rev-vdW-DF2 gives Sc(acac)3 adsorbed on Al/Sc-terminated Al3Sc(111) precovered with 10.3 Sc per nm² (2.03 nm² cell, acac: acetylacetonate) (remark: the surface itself rearranges; it may split as it lands) a d_max(C-O) within the adsorbate of 1.49 angstrom. rev-vdW-DF2 gives MoCp(CO)2(NO) adsorbed on Mo(110) precovered with 6.8 O per nm² (cell cross-section 1.75 nm^2) (remark: an adsorbed state may be short-lived) a d_max(C-O) within the adsorbate of 1.36 angstrom, a Mo–N bond length in the adsorbate of 1.99 angstrom and a N–O bond length in the adsorbate of 1.45 angstrom.